Computed values

Formula; Symmetry; System; Functional; Result
D011 Al3Ni; -; (010) slab, 3.7 Å film; EAM (force field); E_surf 1.5 J/m2
ordered ZnS0.5Se0.5; R3m; (11-20) slab, 3.9 Å film; PBEsol; valence band maximum below the vacuum level 5.9 eV